Computed values

fcc Ir Σ3(112)[1-10] symmetric tilt GB with Mn solute, on Ir sites, solute coverage 2.76 atoms/nm² by r²SCAN + Landauer transport (remark: this method missed its lab check on pure metals' clean boundaries; what a magnetic solute adds depends strongly on the functional; may not be converged) -> specific resistance of one spin channel alone (spin up) 1.37 fΩ m², specific resistance of one spin channel alone (spin down) 1.47 fΩ m²
Co substituting for Ru at the Σ9 (221)[1-10] symmetric tilt grain boundary in CsCl-type RuAl, 1.25 solute atoms per nm² by PBEsol + Landauer transport (remark: the same calculation in r2SCAN missed its lab check on pure metals' clean boundaries; what a magnetic solute adds depends strongly on the functional; may not be converged) -> specific resistance of one spin channel alone (spin up) 1.99 fΩ m², specific resistance of one spin channel alone (spin down) 1.74 fΩ m²